DFT results

According to DFT-r2SCAN, a Be-for-Ru substitution in ruthenium monosilicide (space group Pm$\bar{3}$m, #221) (remark: not checked against measurements) has a heat of solution of beryllium (references: bulk Be and bulk Ru) of 2.94 eV. According to RPBE on rescaled r2SCAN geometries, N at an interstitial site in osmium (space group P6$_{3}$/mmc, #194) (most stable site, N next to 4 Os, N taken from N2 gas) (remark: the same calculation in r2SCAN missed its lab check on heats of solution) has a solution energy without ZPE correction of 3.48 eV and an energy of solution corrected for zero-point vibrations using r2SCAN frequencies of 3.55 eV. According to optB86b-vdW on r2SCAN geometries, a Co-for-C substitution in hafnium(IV) carbide (space group Fm$\bar{3}$m, #225) (remark: not checked against measurements) has a defect formation energy of dissolved Co, carbon chemical potential from diamond, Co from its bulk of 4.80 eV. According to DFT-r2SCAN, a Cd-for-Ta substitution in tantalum(III) nitride (space group P$\bar{6}$m2, #187) (rich limits set by the pure elements or spontaneous vacancies, ignoring other compounds) (remark: not checked against measurements; a structure wasn't relaxed in its final electronic state) has a heat of solution of bulk cadmium at the Ta-rich limit of 5.56 eV and a heat of solution of bulk cadmium at the N-rich limit of 2.90 eV.